Calculated properties

compound  symmetry  method  V/N [Å³/atom]
silver aluminum telluride (AgAl5Te8)  F-43m  PET-MAD-S 1.6 (machine-learned potential)  28.3